Task: estimate the SevenNet-l3i5 (machine-learned potential) result for PbCuF4 (space group C2/m).
Answer: enthalpy of formation -1.98 eV atom⁻¹

Q: What does DFT (PBEsol) give for AuPdLaGe2 (space group P4/nmm) (remark: without LO-TO splitting)?
A: The maximum zone-center phonon frequency (no LO-TO splitting) is 236 cm-1.

Task: estimate the rMS-RPBEl result for Si_Bi (site 2 of 2) in Bi2IrLiO6 (space group R3) (1 out of 6) (remark: doubtful: it includes the strain energy of another functional's geometry).
Answer: substitution energy -2.25 eV

Task: estimate the TM result for Sn_In (site 2 of 2) in In2ZnNiRh4 (space group P4/mmm) (with 25% tin).
Answer: DOS within ~0.4 eV of EF 0.588 states/eV per atom, spin polarization ratio near the Fermi energy -45.06 %, total spin moment ms of the cell 3.664 Bohr magnetons and largest atomic spin magnetic moment 0.973 Bohr magnetons

Task: estimate the TM result for Va_Nb^{0} in AlNiCoNb (space group F-43m) (32-atom host supercell, chemical potentials taken from the elemental phases) (remark: doubtful: it includes the strain energy of another functional's geometry).
Answer: energy of formation 1.66 eV

Task: estimate the PBEsol+DMFT result for MnGeS4 (space group C2/m).
Answer: largest persistent d-electron local moment in the paramagnet 2.973 Bohr magnetons and maximum equal-time d-shell moment 3.234 Bohr magnetons

Task: estimate the PBEsol+SOC result for CoScP (space group P31m) (remark: doubtful: the result may owe much to the strain of another method's geometry).
Answer: largest atomic spin magnetic moment 0.567 Bohr magnetons

Task: estimate the PET-OMat-S (machine-learned potential) result for Ga_Mn^{0} in GaMnCu2Se4 (space group I-42m) (32-atom host supercell, chemical potentials taken from the elemental phases).
Answer: energy of formation -0.55 eV

Q: What does DFT (PBEsol) give for Ga3CuLa (space group Fmm2)?
A: The bulk modulus K is 89 GPa.

Q: What does LAK give for the (001) surface of MgBi2O6 (space group P42/mnm) (4.9 Å film)?
A: The electron affinity χ is 5.82 eV.

Task: estimate the DFT (PBEsol) result for Pb_In in In2Mg2Ca2Ba (space group R-3m) (1 out of 8).
Answer: DOS within ~0.4 eV of EF 0.591 states/eV per atom

Q: What does r2SCAN+D3(BJ)+SOC give for the (0001) surface of Fr3As (space group P63/mmc) (22.7 Å film) (remark: doubtful)?
A: The electron work function is 1.62 eV.

Q: What does HSE06 hybrid DFT give for the In3As2Sb (010) surface (space group Cmc21) (film thickness 11.4 Å)?
A: The ionisation energy is 5.10 eV.

Task: estimate the optPBE-vdW result for ZrSc6Se8 (space group I4/mmm).
Answer: DOS within ~0.4 eV of EF 0.618 states/eV per atom

Task: estimate the MACE-MPA-0 (machine-learned potential) result for Zr2Hf2P3O (space group Cmmm).
Answer: mean atomic volume 16.6 A^3/atom

Task: estimate the optB88-vdW result for In4Ag2Au3 (space group P3m1).
Answer: DOS within ~0.4 eV of EF 0.356 states/eV per atom